{"formula": "orthorhombic NdHf3S6(001) surface", "sg": "Cmcm, no. 63", "xc": "r2SCAN+rVV10", "work function [eV]": 2.15}
{"formula": "orthorhombic CsLaCuTe3(011) surface", "sg": "Cmcm, no. 63", "xc": "r2SCAN+rVV10", "work function [eV]": 5.21}
{"formula": "rhombohedral Sc7Se6S(12-32) surface", "sg": "R-3, no. 148", "xc": "DFT-r2SCAN", "work function [eV]": 2.98}
{"formula": "cubic Zr2Co6B(211) surface", "sg": "Fm-3m, no. 225", "xc": "DFT-r2SCAN", "work function [eV]": 4.11}